Calculated properties

Crystal  Space group  Case  Method  Remark  Result
MgIrGe(100) surface  P4/nmm, tetragonal  film thickness 12.2 Å  TM  doubtful: the k-mesh, or the interpolation on it, may be too coarse  work function 4.3 eV
Pd2AsTe  P21/c  (010) surface, 16.1 Å film  AM05  doubtful: it includes the strain energy of another functional's geometry  surface energy 0.8 J/m2
UPO$_{4}$Cl(001) surface  Cmcm, orthorhombic  film thickness 3.5 Å  SevenNet-l3i5 (machine-learned potential)  -  surface energy 0.6 J/m2
SrCu(11$\bar{2}$0) surface  R$\bar{3}$m, rhombohedral  film thickness 6.4 Å  r2SCAN+SOC  -  work function 2.9 eV
CrSn2  Fddd  -  r²SCAN  not the ground state  net magnetic moment 1.3 μB/atom
LiLa2FeO6  R-3  Cd substituting for Li, 1 in 4  SCAN+rVV10  not the ground state  net spin moment of the cell 11 μB; largest spin moment on one atom 2.347 μB
KTeOF$_{3}$  P2$_{1}$, monoclinic  bismuth-for-tellurium substitution, 1/4 substitution  HSE06  doubtful  theoretical widest gap near the Fermi level 3.140 eV
BaOsFeO$_{6}$  P312, trigonal  -  r²SCAN  -  formation energy -1.7 eV/atom